DFT results

Bi2CoTiO6 (space group Pm) by r2SCAN+U shifted to the HSE06 gap => refractive index at 589 nm for light polarized at 14° to a 2.33, b-axis refractive index at 589 nm 2.40, n(589 nm) at 15° from c 2.42
Sr3Pd4Sb4 (space group Immm) by r2SCAN+rVV10 => reflectance at a wavelength of 450 nm 33 %, reflectance at a wavelength of 550 nm 38 %, reflectance at a wavelength of 633 nm 47 %, reflectance at a wavelength of 650 nm 48 %